compound  case  theory  remark  result
dimer-reconstructed Si(100)-(2×1) surface with each dimer atom capped by one Br  etch step (*Si)2SiBr2 + Br(g) → (*Si)SiBr3 + *Si• (Br• breaking the Si-Si back bond; once the site has reacted with 1 Br2), in-plane supercell area: 1.18 nm2  RPBE//r2SCAN+rVV10  r2SCAN+rVV10 missed its lab check on barriers; a barrierless path may exist; a lower path may exist; includes the strain of a crowded layer; one ligand starts as a bridge to another atom; other bonds change too; semilocal DFT tends to lower or remove radicals' barriers; the saddle covers only part of the step  barrier height for the reverse reaction 0.72 eV
α-cristobalite SiO2(101) with 4.9 single silanols per nm²  reaction O-Sn(NMe2)3* → O-SnH(NMe2)2* + MeN=CH2 (β-hydride elimination; following O-H* + Sn(NMe2)4 → O-Sn(NMe2)3* + HNMe2; the grafted Sn is bonded to one O of the surface), 1.63 nm² cell  HSE06-D3(BJ)//r2SCAN+rVV10  not checked against measurements; other bonds change too  Eb,rev referenced to the adsorbed products 1.80 eV